r2SCAN+rVV10 gives Fm-3m SrS(100) grown on R-3m Bi2Se3(0001) a work of separation per unit area of 0.318 J/m^2, a shortest nearest-neighbor distance across the interface of 3.34 Å and a dipole potential step across the interface of -0.423 eV. r2SCAN+rVV10 predicts that Pnma TiSi(110) on Fm-3m BaO(100) (remark: this method failed a lab check: work of separation) has a work of separation per unit area of 1.27 J/m^2. r2SCAN+rVV10 gives Fm-3m BaF2(111) grown on Pnma La2TiO5(001) a work of separation per unit area of 1.01 J/m^2, a shortest nearest-neighbor distance across the interface of 1.99 Å and a dipole potential step across the interface of 0.0736 eV. r2SCAN+rVV10 predicts that Pm-3m SrTiO3(110) on Fd-3m MgAl2O4(110) has a work of separation per unit area of 2.72 J/m^2, a shortest nearest-neighbor distance across the interface of 1.81 Å and a dipole potential step across the interface of -0.314 eV. r2SCAN+rVV10 gives I4/mmm Mn3Ga(001) grown on Pm-3m LaMg(100) a work of separation per unit area of 2.03 J/m^2, a shortest nearest-neighbor distance across the interface of 2.84 Å and a ΔΦ (Mn3Ga relative to LaMg) of 1.64 eV. r2SCAN+rVV10 gives P-6m2 MoP(10-10) grown on Pmn21 Ag3PS4(010) (remark: this method failed a lab check: work of separation) a work of separation per unit area of 0.501 J/m^2. r2SCAN+rVV10 gives Fm-3m Au(110) on Cmcm Nb2B3(010), fit 3 a work of separation per unit area of 3.57 J/m^2, a shortest nearest-neighbor distance across the interface of 2.47 Å and a ΔΦ (Au relative to Nb2B3) of 0.833 eV. r2SCAN+rVV10 gives Pnma CaMnO3(001) on P-43m Cu3VS4(110) a work of separation per unit area of 0.992 J/m^2, a shortest nearest-neighbor distance across the interface of 1.94 Å and a dipole potential step across the interface of 0.406 eV.